{"formula": "bare Cu(111) surface", "case": "surface Cu atom (bonded to 9 Cu, and to 2 Si of the adsorbate; 0.1 Å above the adsorbate-free surface's top heavy atom; one of 2 alike) beside intact adsorbed Si3H8, surface concentration Γ = 1.14 nm⁻²", "xc": "RPBE ΔSCF on r2SCAN+rVV10 geometries", "remark": "its lab check passed, but had no case like this; partly dissociated, with a bond stretched by over 18%", "copper 2p3/2 electron binding energy below the Fermi level after calibration against a single experimental peak [eV]": 933.43, "XPS chemical shift of Cu 2p3/2 from the substrate component [eV]": 0.62}